DFT results

Q: What does HSE06 give for C8H4N2 in Pmn21, no. 31?
A: The computed VBM–CBM gap is 4.29 eV.

Q: What does HSE06 give for TlCoIrCl6 in C2, no. 5?
A: The computed VBM–CBM gap is 3.27 eV.